Calculated properties

Ag<sub>4</sub>Cu<sub>3</sub> [C2/m] was studied in r2SCAN+SOC, where its N(E) within ~0.2 eV of E<sub>F</sub> equals 0.269 states/eV per atom.
Within PBEsol, WCr<sub>3</sub>Al<sub>2</sub>C<sub>2</sub> [P3m1] is found to have an elastic tensor component C<sub>33</sub> of 378.7 GPa, an elastic tensor component C<sub>44</sub> of 142.5 GPa, a Poisson's ratio from the Hill-averaged bulk and shear moduli of 0.226, an aggregate compressional wave velocity V<sub>P</sub> of 7.205 km/s, a transverse elastic wave velocity in the polycrystal of 4.286 km/s and a Θ<sub>D</sub> (elastic) of 627.4 K.
rocksalt PbSe was studied in r2SCAN, where its cell length a equals 6.179 Å. Measurements on it find a = 6.12 Å (rock-salt, 300 K).
Within HSE06, the (11-20) surface plane of CdZn<sub>4</sub>Se<sub>2</sub>Te<sub>3</sub> [R3m] (6.3 Å film) is found to have a mean distance to the closest neighbouring atom of 2.537 Å, a vertical distance between the film's topmost and bottommost nuclei of 5.087 Å and a minimum interatomic distance of 2.399 Å.
Within r2SCAN, K substituting for Rb in Cs3RbCu2As2 [Pm] (1 in 4) is found to have a cell length a of 6.377 Å, a lattice parameter b of 6.382 Å, a unit-cell parameter c of 7.170 Å, an average distance from the dopant site to its 12 nearest neighbors of 3.798 Å and a volume change per atom of -0.526 %.
A film, in (10-10) orientation, of Sc<sub>3</sub>RhAl<sub>3</sub>Sn<sub>2</sub> (about 12 Å thick (on the ordered crystal's own axes), with Lu for the outermost Sc) was studied in HSE06, where its work function equals 3.5 eV.
The (010) surface of Ge2Si5C [Cm] (9.2 Å film) was studied in HSEsol, where its conduction band minimum below the vacuum level equals 4.5 eV.
A Bi<sub>Zr</sub> center (site 1 of 2) in Zr<sub>2</sub>Ti<sub>3</sub>NbN<sub>6</sub> [P3m1] (1 in 8) was studied in HSE06, where its substitution energy E<sub>sub</sub> equals 8.2 eV.
Within HISS+SOC, the (100) surface plane of α-Na<sub>2</sub>UO<sub>4</sub> (8.5 Å film) (remark: doubtful: the k-points may have missed a band edge, or a crossing of bands) is found to have a calculated energy gap of 4.3 eV.
The (11-20) surface of Ti2GaN [R3m] (7.4 Å film) was studied in HISS, where its work function equals 3.2 eV.
The (010) surface of Sr2GdO4 [Pbam] (5.0 Å film) was studied in PBEsol+SOC, where its work function equals 4.0 eV.
Within PBEsol, Ni substituting for Mn (site 1 of 2) in Mn3Ge [I4/mmm] (1 in 24) is found to have a N(E) within ~0.4 eV of E<sub>F</sub> of 0.743 states/eV per atom, a spin polarization P close to the Fermi level of -27.17 %, a total spin moment per cell of 9.472 Bohr magnetons and a largest single-site spin moment (m<sub>max</sub>) of 2.666 Bohr magnetons.